First-principles data

crystal & system & theory & remark & G(TS2) − G(separated reactants) for H transfer at 25 °C [kJ mol⁻¹] & TS5 Gibbs free energy w.r.t. reactants at infinite separation (H transfer, 25 °C) [kJ mol⁻¹] \\
\hline
aqueous cleavage of the Si-N bond of Si(NH2)2(OH)-NHSiH3 (a cluster model of silicon nitride) by water (helped by acetic acid) & associative attack at 1 molar etchant, with 3 more water molecules included explicitly & ωB97M-V/SMD//B3LYP-D4 & this method missed its lab check; in ωB97M-V/SMD it lies below a neighboring minimum, so is no barrier from that side & 4.2 & -16.2 \\